Simulation summary

| Formula | Space group | System | Functional | Remark | Result |
|---|---|---|---|---|---|
| 3R-MoS2 | R3m | interstitial Al | DD-RSH-CAM | - | distance from the Al atom to its nearest neighbour, S (charge +3) 2.38 Å; distance from the Al atom to its nearest neighbour, S (charge 0) 2.40 Å |
| AlMe3 adsorbed on fluorinated α-Al2O3(0001), with 15.3 bridging F per nm² | - | molecular adsorption, coverage 0.73 nm⁻² | ωB97M-V//r2SCAN+rVV10 | not checked against measurements; counts from the monomer, though the vapour can be largely dimers | adsorption energy (negative if bound) -0.43 eV |
| amorphous HfO2 with 6.7 OH/nm² | - | dichlorobis(cyclopentadienyl)hafnium adsorbed on a full inhibitor layer of acetic acid (bound by AcOH + OH* → C2H3O2* + H2O; 6.7 per nm²), less one molecule per cell,, lateral cell area: 1.19 nm² | r2SCAN+rVV10 | a better pose may have been missed; one patch of a glass that a learned potential made | shortest distance from the molecule's H to an inhibitor's O 2.19 Å; height of the precursor's Hf above the undisturbed layer's top heavy atom 2.3 Å; net Bader charge of the adsorbed molecule 0.00 e |
| α-cristobalite SiO2(101) surface with 4.9 single silanol groups per nm² | - | Si atom (in C3H8ClOSi; bonded to O, C and Cl, and to O of the surface) of the adsorbed product of the step O-Si(nPr)Cl2* + H2O → O-Si(nPr)Cl(OH)* + HCl (earlier: Si(nPr)Cl3 binds at O-H and loses Cl as HCl), adsorbate coverage of 0.61 per nm² | PBEsol ΔSCF on r2SCAN+rVV10 geometries | its lab check passed, but had no case like this; the product may have lower forms | core-level Si 2p3/2 binding energy (from the vacuum level of the adsorbate-free surface, calibrated to one measured line) 107.82 eV; core-level Si 2p3/2 binding-energy shift (relative to the substrate's own line) -0.58 eV |
| one rhodium atom on an unsupported, defect-free monolayer of 1H-MoTe2 | - | - | HSE06+rVV10 on r2SCAN+rVV10 geometries | not checked against measurements | barrier to pass through the sheet from its deepest site 2.32 eV |
| Ca2Pt2Cd | No. 71 | c > b > a | DFT (r2SCAN) | - | lattice constant a 4.443 Å; lattice constant b 5.879 Å; lattice constant c 8.527 Å |
| gas-phase SOCl2 fragmenting into SCl2 and atomic oxygen | - | - | B2GP-PLYP-D3(BJ)//ωB97X-D3(BJ) | not checked against measurements | bond dissociation energy at 0 K 4.32 eV |
| zinc-blende GeSi | - | calcium replacing silicon | DFT (r2SCAN) | - | distance from the Ca atom to its nearest neighbour, Ge (charge +1) 2.72 Å; displacement of the Ca atom from the lattice site (charge +1) 1.22 Å; distance from the Ca atom to its nearest neighbour, Ge (charge 0) 2.69 Å; displacement of the Ca atom from the lattice site (charge 0) 1.15 Å; distance from the Ca atom to its nearest neighbour, Ge (charge -1) 2.73 Å; displacement of the Ca atom from the lattice site (charge -1) 1.12 Å |